DFT results

r2SCAN run on hexagonal Ti3SiGe2 [P6_3/mmc] finished: lattice constant a = 3.572 angstrom, unit-cell edge length c = 18.67 angstrom